AlTa3N4 [Pm-3m] by r2SCAN meta-GGA → net spin moment 0.00 Bohr magnetons per atom
ordered Ga0.75Al0.25N [Pm] by r2SCAN+rVV10 → net spin moment 0.00 Bohr magnetons per atom